Q: What does LAK with a full core hole on r²SCAN geometries give for the O atom (of those within 4 Å) whose 1s level changes most at an O vacancy (charge +2) in amorphous In-Zn oxide (In:Zn = 1:1) (remark: such values missed their lab check; a learned potential made the glass; some sites aren't minima in HSE06; some sites include a lasting rearrangement of the glass)?
A: The onset of the O K-edge absorption (where the cross-section reaches 0.25 Mb, with 1 eV broadening, calibrated to ZnO's measured peak, mean over the 8 sites where it's bonded to 3 In and 1 Zn) is 531.32 eV, the onset of the O K-edge absorption (where the cross-section reaches 0.25 Mb, with 1 eV broadening, calibrated to ZnO's measured peak, mean over the 6 sites where it's bonded to 1 In and 3 Zn) is 531.42 eV, the centroid of the O K-edge absorption (over 528 to 548 eV, with 1 eV broadening, calibrated to ZnO's measured peak, mean over 32 sites) is 538.25 eV, the centroid of the O K-edge absorption (over 528 to 548 eV, with 1 eV broadening, calibrated to ZnO's measured peak, lowest of 32 sites) is 537.67 eV, the centroid of the O K-edge absorption (over 528 to 548 eV, with 1 eV broadening, calibrated to ZnO's measured peak, highest of 32 sites) is 538.72 eV and the scatter (1σ) of the centroid of the O K-edge absorption (over 32 sites) is 0.26 eV.

Q: What does r²SCAN+rVV10 give for the band of the antisymmetric Hf-O stretch of O bonded to three Hf and Ru (mixed with the Hf-O stretch of O bonded to two Hf and Ru; the lower in wavenumber of 2 such; 2 modes per cell) at the reacting site after the step O-H* + RuCp2 → O-Ru(C5H5)* + CpH on hydroxyl-terminated monoclinic HfO2(-111) with 2.3 terminal and 2.3 bridged OH per nm² (1.3 nm² per periodic cell) (remark: such values missed their lab check in r2SCAN+rVV10; the product may have lower forms)?
A: The harmonic wavenumber of the band's lowest mode is 501 cm-1 and the harmonic wavenumber of the band's highest mode is 527 cm-1.

Q: What does ωB97M-V/SMD//B3LYP-D4 give for the wet-etch step in which H3PO4 and H3O⁺ in water jointly break the Si-N bond of the SiCN cluster model Si(CH3)2(NH2)-NHSiH3 (extra explicit H2O: 3, etchant: 1 mol/L, preassociated, mechanism: associative, path: alternative to lowest found) (remark: this method missed its lab check; rough, as a constrained structure stands in for a saddle; ωB97M-V's Si-N barriers are far below those from measured etch rates)?
A: The Gibbs energy barrier at 25 °C (largest rise from the reactants or any minimum reached first) is 40.0 kJ/mol.

Task: estimate the r²SCAN+rVV10 result for layered hexagonal (held flat) Zn0.67Mg0.33O with Ge on 4.17% of the cation sites and compensating vacancies on 4.17% of the cation sites (stress-free, one quasi-random Zn28Mg16Ge2O48 cell).
Answer: effective coordination number of Zn 4.6, mean bond length of Zn 2.032 Å, effective coordination number of Mg 4.7, mean bond length of Mg 2.019 Å, effective coordination number of Ge 4.4 and mean bond length of Ge 1.827 Å

Task: estimate the ωB97M-V//r²SCAN+rVV10 result for the etch reaction AlF3(s) + CF3COOH(g) → AlF2(CF3COO)(g) + HF(g) of periodic bulk crystal of AlF3 in R-3c (remark: only r2SCAN+rVV10 has a lab check's verdict).
Answer: overall reaction energy per atom removed 3.05 eV

Task: estimate the rev-vdW-DF2 result for CH3OH* → CH3O* + H* on acac-precovered Mo(321) (1.8 acac/nm²) (1.67 nm² cell, acac: acetylacetonate) (remark: this method missed its lab check on clean surfaces' barriers; the layer has a lower arrangement that the search missed; any barrier to entering the layer is left out).
Answer: energy of the transition state relative to the gas-phase reactant -0.75 eV

Q: What does transition-state theory on PBEsol with r²SCAN+rVV10's prefactor give for a single Zn adatom at an A step (with a square microfacet) of Ir(111) (remark: the same calculation in r2SCAN+rVV10 missed its lab check on barriers; only a scale, as the barrier is under 3 kT)?
A: The rate per path of descending the step by a hop (25 °C) is 1.5e+11 s⁻¹, the rate per path of descending the step by a hop (100 °C) is 2.5e+11 s⁻¹, the rate per path of descending the step by a hop (250 °C) is 4.6e+11 s⁻¹ and the rate per path of descending the step by a hop (400 °C) is 6.4e+11 s⁻¹.

Task: estimate the DD-PBE0 on HSE06 geometries result for a substitutional Ir impurity at the Ti site in rutile TiO2 in P4_2/mnm, no. 136 (charge 0, spin 1/2, about C2h symmetry, nucleus: O with 2 Ti at 1.95 to 1.97 Å and 1 Ir at 1.98 Å, 1.98 Å from the atom with the most spin, mean of 2 alike).
Answer: isotropic ¹⁷O hyperfine coupling a -3.86 MHz, axial ¹⁷O hyperfine coupling b (A∥ = a + 2b) -11.3 MHz, quadrupole coupling eQVzz/h of ¹⁷O -4.59 MHz and net spin on the atom (in its Voronoi cell) 0.068 electrons

Q: What does rev-vdW-DF2 give for GaMe3 adsorbed on bare tetragonal W2N(001), of the β-Mo2N type (adsorbed without dissociation, 0.68/nm²) (remark: the surface is metastable, as it has a lower form; at best metastable, as a reacted form is lower in r2SCAN+rVV10)?
A: The shortest bond from adsorbate Ga to surface W is 2.84 Å.

Q: What does r²SCAN+rVV10 give for the reaction AsH2C(CH3)3(g) + CH3* → AsHC(CH3)3* + CH4(g) (exchange with a surface group; the molecule's H atom bonds to the surface group's C atom, and the rest of the molecule stays on the surface) at a surface In atom at the trench's edge on β2 phase of the otherwise clean InAs(001)-(2×4) surface (with an H-terminated As neighbour, 2.96 nm² supercell)?
A: The zero-point correction to the activation barrier (from the adsorbed state) is -0.08 eV, the zero-point correction to the transition-state energy (relative to the separated reactants) is -0.07 eV, the zero-point correction to the adsorption energy before reaction is 0.01 eV and the zero-point correction to the reaction energy (from the separated reactants to the separated products) is 0.03 eV.

Q: What does r2SCAN meta-GGA give for interstitial F (F_i) diffusion in V in Im-3m, no. 229 (F in 4-fold V coordination at the rate-determining saddle point for three-dimensional diffusion) (remark: run without spin, though r2SCAN would give the crystal moments)?
A: The vibrational energy ħω of F in the fixed host (lower of two modes across the path) is 64 meV and the vibrational energy ħω of F in the fixed host (higher of two modes across the path) is 64 meV.

Task: estimate the PBE0-D3(BJ)/SMD//B3LYP-D4 result for the cleavage of the Si–Cl bond in the Si(SiH3)3–Cl cluster model of halogen-etched silicon by HF2⁻ in aqueous solution (with 2 extra explicit water molecules and 1 M etchant, via an associative route) (remark: this method missed its lab check).
Answer: Gibbs energy of the reactant complex relative to the separated reactants (25 °C) 26.0 kJ/mol, Gibbs energy of the intermediate relative to the separated reactants (adduct, 25 °C) -0.5 kJ/mol and Gibbs energy of the product complex relative to the separated reactants (25 °C) -12.9 kJ/mol

Task: estimate the r2SCAN meta-GGA result for a free-standing 1.03 nm thick (0001) film of Pd2Al3 in P-3m1 (10 atomic layers, both faces Al-terminated and cut 1.02 Å above the next Pd layer) (remark: not checked against measurements).
Answer: excess energy over the bulk crystal (0 K) 0.304 eV/atom and excess energy per nominal surface area (0 K) 1.58 J/m²

Q: What does RPBE give for O diffusion along the Σ7 (111) twist grain boundary in fcc Cu (remark: the same calculation in r2SCAN missed its lab check)?
A: The energy of the substitutional O above the most stable state of O there is 0.42 eV and the energy of the interstitial O above the most stable state of O there is 0.00 eV.

Q: What does PBEsol ΔSCF on HSE06 geometries give for an N atom (bonded to 3 Si at 1.75 to 1.90 Å; 3.2 Å from the defect's centre; 3.1 Å into the amorphous Si3N4 from the interface) at an O vacancy (charge 0; 0.3 Å into the amorphous Si3N4 from the interface) in a stack of SiO2 on Si3N4 (remark: atoms' shifts narrowly missed their lab check; one small model of the interface)?
A: The core-level N 1s binding-energy shift (relative to the same atom without the defect) is -0.01 eV, the initial-state part of the N 1s shift (relative to the same atom without the defect) is 0.02 eV and the final-state (screening) part of the N 1s shift (relative to the same atom without the defect) is -0.03 eV.

Task: estimate the B3LYP-D4/C-PCM result for the second intermediate in the aqueous oxidation of the Si-Si bond of Si(OH)3-SiH2PH2 (a cluster model of phosphorus-doped silicon) by H2O2 (3 further explicit waters, etchant at 1 mol/L, multistep oxidation; at this point: adduct).
Answer: Si-Si distance (bond to the leaving group) 2.351 Å

Q: What does PBEsol ΔSCF on r²SCAN+rVV10 geometries give for an N atom (bonded to 2 C and Si) of intact adsorbed SiH(NMe2)3 on uncovered, distorted (100) face of TaN in its cubic phase (at a coverage of 0.65/nm²) (remark: not checked against measurements; the thin slab distorts; the surface is metastable, as it has a lower form; the slab is probably too thin, so it may be 0.4 eV off; the hole is probably overscreened in this small cell)?
A: The core-level N 1s binding-energy shift (relative to N bonded to 2 C and Si in gaseous SiH(NMe2)3, after adding the adsorbate-free surface's work function) is -1.02 eV.

Q: What does r²SCAN+rVV10 give for the band of the Al-N stretch of NH3 bonded to Al (mixed with the motion of the slab's own bonds; wag of NH2 bonded to Al; 5 modes per cell) on (0001) surface of AlN with three quarters of the outermost aluminum atoms bonded to NH2 and the remainder to NH3 (1.0 nm² per periodic cell) (remark: not checked against measurements; the slab has an unscreened polarization field)?
A: The infrared intensity (per cell, field normal to the surface) is 4.3 km/mol.

Q: What does r2SCAN meta-GGA give for an O atom (bonded to 1 In and 3 Zn; 2.73 Å from the defect) at two interstitial H from a split H2 (charge 0; as one H on metal and a hydroxyl; the metals nearest to either H are Zn at 1.7 Å, Zn at 1.8 Å, In at 2.7 Å, Zn at 2.7 Å and Zn at 2.7 Å) in non-crystalline In–Ga–Zn oxide with [In]:[Ga]:[Zn] = 5:1:6 (remark: such values missed their lab check; a learned potential made the glass)?
A: The quadrupole coupling C_Q of ¹⁷O is -2.56 MHz and the field-gradient asymmetry η is 0.81.

Task: estimate the r²SCAN molecular dynamics result for the recoil ejection of F from the surface of reconstructed amorphous Al2O3 with OH, plus 0.9 HF per nm² (1.11 nm² slab at 0 K, F launched along the outward normal from 0.72 Å below the top atom, 1 bond to substrate Al) (remark: not checked against measurements; the fragment may still share charge with the slab where its flight was stopped; a learned potential made the glass; from the kinematics of one elastic head-on hit from behind, so not a sputtering threshold).
Answer: minimum He ion energy to give the threshold recoil 14.8 eV, minimum Ne ion energy to give the threshold recoil 8.55 eV, minimum Ar ion energy to give the threshold recoil 9.77 eV, minimum Kr ion energy to give the threshold recoil 14.2 eV, minimum Xe ion energy to give the threshold recoil 19.3 eV and minimum electron energy to give the threshold recoil 69.2 keV

Task: estimate the B3LYP-D4/C-PCM result for the first intermediate in the aqueous cleavage of the Si-N bond of Si(NHSiH3)(NH2)2-NHSiH3 (a cluster model of silicon nitride) by HF2⁻ with NH4⁺ (3 further explicit waters, etchant at 1 mol/L, its parts already together, associative path; at this point: adduct).
Answer: Si-N distance (bond to the leaving group) 1.741 Å, Si-F distance (new bond) 1.738 Å and angle between the new bond and the bond to the leaving group 90 degrees

Q: What does r²SCAN with half a core hole give for an O atom (neighbours Ga at 1.82 Å (which has 4 O), Zn at 2.00 Å (4 O), In at 2.18 Å (6 O)) in amorphous In-Ga-Zn oxide (In:Ga:Zn = 1:4:1) (defect-free, quenched sample 5, 1 eV broadening, energy scale calibrated to ZnO's measured peak) (remark: such values missed their lab check; a learned potential made the glass)?
A: The onset of the O K-edge absorption (where the cross-section reaches 0.25 Mb) is 531.89 eV, the centroid of the O K-edge absorption (over 528 to 548 eV) is 538.87 eV, the peak energy of the O K-edge absorption (1st of 3 peaks) is 535.2 eV, the peak energy of the O K-edge absorption (2nd of 3 peaks) is 538.0 eV and the peak energy of the O K-edge absorption (3rd of 3 peaks) is 544.6 eV.

Q: What does r²SCAN+rVV10 give for the band of the C-H stretch of CH3 bonded to Si and W (the lower in wavenumber of 2 such; 2 modes per cell) at the reacting site after the step SiMe3(NMe2) → SiMe3* + NMe2* on clean W(110) (1.1 nm² per periodic cell) (remark: such values missed their lab check in r2SCAN+rVV10; the product may have lower forms)?
A: The harmonic wavenumber (intensity-weighted mean) is 2578 cm-1, the anharmonic wavenumber (Morse estimate) is 2446 cm-1 and the harmonic wavenumber with D in place of H is 1884 cm-1.

Q: What does r2SCAN meta-GGA give for one F atom captured by the C monovacancy in Mo2C in Pbcn, no. 60 (F coordinated by 4 Mo and 2 C, vacancy formation energy included, F from HF releasing H2, removed C referenced to elemental C) (remark: not checked against measurements)?
A: The solution energy (without zero-point energy) is 3.42 eV and the solution energy (with zero-point energy) is 3.39 eV.